Simulation summary

Crystal; Symmetry; lab value; Theory; Remark; Result
C7H7CaNO6; C2/c, #15; -; r2SCAN+rVV10; -; "highest phonon frequency ω_max 3503 cm-1; highest zone-centre LO frequency 3503 cm-1; arithmetic mean of the phonon frequencies 990 cm-1; Debye temperature ΘD based on the mean phonon frequency ⟨ω⟩ 1899 K; largest phonon DOS gap 1488 cm-1; zero-point vibrational energy (ZPVE) 184.1 meV atom⁻¹"
Rb2Pb3I8; C2/m, #12; -; r2SCAN+rVV10; -; "highest phonon frequency ω_max 125 cm-1; highest zone-centre LO frequency 125 cm-1; arithmetic mean of the phonon frequencies 61 cm-1; Debye temperature ΘD based on the mean phonon frequency ⟨ω⟩ 118 K; largest phonon DOS gap 0 cm-1; zero-point vibrational energy (ZPVE) 11.4 meV atom⁻¹"
K2Zn4Mn2Si4O15; Imm2, #44; -; r2SCAN+U; -; "highest phonon frequency ω_max 1095 cm-1; highest zone-centre LO frequency 1091 cm-1; arithmetic mean of the phonon frequencies 406 cm-1; Debye temperature ΘD based on the mean phonon frequency ⟨ω⟩ 779 K; largest phonon DOS gap 145 cm-1; zero-point vibrational energy (ZPVE) 75.5 meV atom⁻¹"
Tb3Au3Sb4; I-43d, #220; -; DFT-r2SCAN; -; "highest phonon frequency ω_max 172 cm-1; arithmetic mean of the phonon frequencies 102 cm-1; Debye temperature ΘD based on the mean phonon frequency ⟨ω⟩ 196 K; largest phonon DOS gap 0 cm-1; zero-point vibrational energy (ZPVE) 19.0 meV atom⁻¹; cV(298 K) 0.157 J g⁻¹ K⁻¹"
beta-Ti2Se; -; -; DFT-r2SCAN; -; "highest phonon frequency ω_max 327 cm-1; arithmetic mean of the phonon frequencies 210 cm-1; Debye temperature ΘD based on the mean phonon frequency ⟨ω⟩ 404 K; largest phonon DOS gap 0 cm-1; zero-point vibrational energy (ZPVE) 39.1 meV atom⁻¹; cV(298 K) 0.391 J g⁻¹ K⁻¹"
YCrW2O8; P2/c, #13; -; r2SCAN+U; -; "highest phonon frequency ω_max 820 cm-1; highest zone-centre LO frequency 808 cm-1; arithmetic mean of the phonon frequencies 372 cm-1; Debye temperature ΘD based on the mean phonon frequency ⟨ω⟩ 714 K; largest phonon DOS gap 0 cm-1; zero-point vibrational energy (ZPVE) 69.3 meV atom⁻¹"
Ti3Zn3C; Fd-3m; -; DFT-r2SCAN; -; "highest phonon frequency ω_max 585 cm-1; arithmetic mean of the phonon frequencies 246 cm-1; Debye temperature ΘD based on the mean phonon frequency ⟨ω⟩ 472 K; largest phonon DOS gap 208 cm-1; zero-point vibrational energy (ZPVE) 45.8 meV atom⁻¹; cV(298 K) 0.434 J g⁻¹ K⁻¹"
Ba7CaIr2O12; R32, #155; -; DFT-r2SCAN; may be too low, without LO-TO splitting; highest phonon frequency ω_max 562 cm-1
mercurous sulfate (Hg2SO4); P2/c, #13; -; r2SCAN+rVV10; -; "highest phonon frequency ω_max 1228 cm-1; highest zone-centre LO frequency 1226 cm-1; arithmetic mean of the phonon frequencies 398 cm-1; Debye temperature ΘD based on the mean phonon frequency ⟨ω⟩ 764 K; largest phonon DOS gap 267 cm-1; zero-point vibrational energy (ZPVE) 74.1 meV atom⁻¹"
ferroelectric lithium tantalate; R3c, #161; Debye temperature 504 K (single crystal, from elastic constants, tantalum-rich crystal, from measured elastic constants); DFT-r2SCAN; -; "highest phonon frequency ω_max 917 cm-1; arithmetic mean of the phonon frequencies 374 cm-1; Debye temperature ΘD based on the mean phonon frequency ⟨ω⟩ 717 K; largest phonon DOS gap 165 cm-1; zero-point vibrational energy (ZPVE) 69.5 meV atom⁻¹; cV(298 K) 0.399 J g⁻¹ K⁻¹"
La3NiPd2Sn3; P-62m, #189; -; DFT-r2SCAN; -; "highest phonon frequency ω_max 189 cm-1; arithmetic mean of the phonon frequencies 107 cm-1; Debye temperature ΘD based on the mean phonon frequency ⟨ω⟩ 206 K; largest phonon DOS gap 19 cm-1; zero-point vibrational energy (ZPVE) 20.0 meV atom⁻¹; cV(298 K) 0.210 J g⁻¹ K⁻¹"
silver carbonate (Ag2CO3); P21/m, #11; -; DFT-r2SCAN; -; "highest phonon frequency ω_max 1514 cm-1; arithmetic mean of the phonon frequencies 438 cm-1; Debye temperature ΘD based on the mean phonon frequency ⟨ω⟩ 840 K; largest phonon DOS gap 380 cm-1; zero-point vibrational energy (ZPVE) 81.4 meV atom⁻¹; cV(298 K) 0.384 J g⁻¹ K⁻¹"
KAlTe2; I4/mcm, #140; -; r2SCAN+rVV10; -; "highest phonon frequency ω_max 361 cm-1; arithmetic mean of the phonon frequencies 142 cm-1; Debye temperature ΘD based on the mean phonon frequency ⟨ω⟩ 273 K; largest phonon DOS gap 104 cm-1; zero-point vibrational energy (ZPVE) 26.5 meV atom⁻¹; cV(298 K) 0.294 J g⁻¹ K⁻¹"
Lu2WO6; P2/c, #13; -; DFT-r2SCAN; -; "highest phonon frequency ω_max 862 cm-1; highest zone-centre LO frequency 862 cm-1; arithmetic mean of the phonon frequencies 361 cm-1; Debye temperature ΘD based on the mean phonon frequency ⟨ω⟩ 692 K; largest phonon DOS gap 19 cm-1; zero-point vibrational energy (ZPVE) 67.1 meV atom⁻¹"
SbO2F; Cc, #9; -; DFT-r2SCAN; -; "highest phonon frequency ω_max 918 cm-1; highest zone-centre LO frequency 918 cm-1; arithmetic mean of the phonon frequencies 370 cm-1; Debye temperature ΘD based on the mean phonon frequency ⟨ω⟩ 709 K; largest phonon DOS gap 239 cm-1; zero-point vibrational energy (ZPVE) 68.7 meV atom⁻¹"
Cd2ZnO3; Imm2, #44; -; DFT-r2SCAN; may be too low, without LO-TO splitting; highest phonon frequency ω_max 533 cm-1
zinc bromide (ZnBr2); I41/acd, #142; -; r2SCAN+rVV10; -; "highest phonon frequency ω_max 243 cm-1; highest zone-centre LO frequency 243 cm-1; arithmetic mean of the phonon frequencies 125 cm-1; Debye temperature ΘD based on the mean phonon frequency ⟨ω⟩ 239 K; largest phonon DOS gap 59 cm-1; zero-point vibrational energy (ZPVE) 23.2 meV atom⁻¹"
ZrCoP; Pnma, #62; -; DFT-r2SCAN; may be too low, without LO-TO splitting; highest phonon frequency ω_max 417 cm-1
Ag6CuF8; C2/m, #12; -; DFT-r2SCAN; "has imaginary modes; may be too low, without LO-TO splitting"; highest phonon frequency ω_max 487 cm-1
La2MnInSe5; Cmc21, #36; -; r2SCAN+rVV10; "has imaginary modes; may be too low, without LO-TO splitting"; highest phonon frequency ω_max 224 cm-1
La3FeO6; Cmc21, #36; -; r2SCAN+U; -; "highest phonon frequency ω_max 642 cm-1; arithmetic mean of the phonon frequencies 285 cm-1; Debye temperature ΘD based on the mean phonon frequency ⟨ω⟩ 548 K; largest phonon DOS gap 28 cm-1; zero-point vibrational energy (ZPVE) 53.1 meV atom⁻¹; cV(298 K) 0.366 J g⁻¹ K⁻¹"
CrTiWO6; P42nm; -; r2SCAN+U; -; "highest phonon frequency ω_max 822 cm-1; arithmetic mean of the phonon frequencies 397 cm-1; Debye temperature ΘD based on the mean phonon frequency ⟨ω⟩ 762 K; largest phonon DOS gap 38 cm-1; zero-point vibrational energy (ZPVE) 73.8 meV atom⁻¹; cV(298 K) 0.431 J g⁻¹ K⁻¹"
SrZnBi2; I4/mmm, #139; -; r2SCAN+rVV10; "has imaginary modes; may be too low, without LO-TO splitting"; highest phonon frequency ω_max 166 cm-1
Be4Te3Se; P-4m2, #115; -; DFT-r2SCAN; -; "highest phonon frequency ω_max 566 cm-1; arithmetic mean of the phonon frequencies 288 cm-1; Debye temperature ΘD based on the mean phonon frequency ⟨ω⟩ 552 K; largest phonon DOS gap 181 cm-1; zero-point vibrational energy (ZPVE) 53.5 meV atom⁻¹; cV(298 K) 0.330 J g⁻¹ K⁻¹"
Li2B2O4(OH)4; P21/c, #14; -; r2SCAN+rVV10; -; "highest phonon frequency ω_max 3594 cm-1; highest zone-centre LO frequency 3594 cm-1; arithmetic mean of the phonon frequencies 840 cm-1; Debye temperature ΘD based on the mean phonon frequency ⟨ω⟩ 1612 K; largest phonon DOS gap 2061 cm-1; zero-point vibrational energy (ZPVE) 156.3 meV atom⁻¹"
AgGaTeSe; I212121, #24; -; r2SCAN+rVV10; -; "highest phonon frequency ω_max 248 cm-1; highest zone-centre LO frequency 248 cm-1; arithmetic mean of the phonon frequencies 127 cm-1; Debye temperature ΘD based on the mean phonon frequency ⟨ω⟩ 243 K; largest phonon DOS gap 33 cm-1; zero-point vibrational energy (ZPVE) 23.6 meV atom⁻¹"
SrIn2As2; P63/mmc; -; r2SCAN+rVV10; may be too low, without LO-TO splitting; highest phonon frequency ω_max 217 cm-1
MnFe4SiB2; I4/mcm, #140; -; DFT-r2SCAN; -; "highest phonon frequency ω_max 605 cm-1; arithmetic mean of the phonon frequencies 323 cm-1; Debye temperature ΘD based on the mean phonon frequency ⟨ω⟩ 620 K; largest phonon DOS gap 66 cm-1; zero-point vibrational energy (ZPVE) 60.1 meV atom⁻¹; cV(298 K) 0.490 J g⁻¹ K⁻¹"
BI3; P63/m; -; r2SCAN+rVV10; -; "highest phonon frequency ω_max 719 cm-1; highest zone-centre LO frequency 714 cm-1; arithmetic mean of the phonon frequencies 194 cm-1; Debye temperature ΘD based on the mean phonon frequency ⟨ω⟩ 372 K; largest phonon DOS gap 367 cm-1; zero-point vibrational energy (ZPVE) 36.0 meV atom⁻¹"
MgZnO2; P3m1, #156; -; DFT-r2SCAN; -; "highest phonon frequency ω_max 666 cm-1; highest zone-centre LO frequency 666 cm-1; arithmetic mean of the phonon frequencies 361 cm-1; Debye temperature ΘD based on the mean phonon frequency ⟨ω⟩ 693 K; largest phonon DOS gap 0 cm-1; zero-point vibrational energy (ZPVE) 67.2 meV atom⁻¹"
zinc triflate (ZnC2S2O6F6); R-3, #148; -; r2SCAN+rVV10; -; "highest phonon frequency ω_max 1312 cm-1; highest zone-centre LO frequency 1311 cm-1; arithmetic mean of the phonon frequencies 519 cm-1; Debye temperature ΘD based on the mean phonon frequency ⟨ω⟩ 995 K; largest phonon DOS gap 241 cm-1; zero-point vibrational energy (ZPVE) 96.4 meV atom⁻¹"
FeZrF6; P-1, #2; -; r2SCAN+U; -; "highest phonon frequency ω_max 647 cm-1; highest zone-centre LO frequency 647 cm-1; arithmetic mean of the phonon frequencies 259 cm-1; Debye temperature ΘD based on the mean phonon frequency ⟨ω⟩ 497 K; largest phonon DOS gap 79 cm-1; zero-point vibrational energy (ZPVE) 48.2 meV atom⁻¹"